First-principles data

CoGa2Se4 (space group P-3m1) by r2SCAN+rVV10 -> μ_0M_s 0.075 T, electron spin polarisation at ε$_{F}$ 100 %